Simulation summary

We ran rev-vdW-DF2 on CH on Rh(211) with 16.9 preadsorbed O atoms per nm² (1.07 nm² surface supercell) (remark: the surface itself rearranges; an adsorbed state may be short-lived; the layer has a lower arrangement that the search missed; may include a further rebuilding of the surface; the layer is metastable) and found that its minimum bond length from adsorbed-species carbon to surface rhodium is 1.95 angstrom and its C–H bond length in the adsorbate is 1.10 angstrom.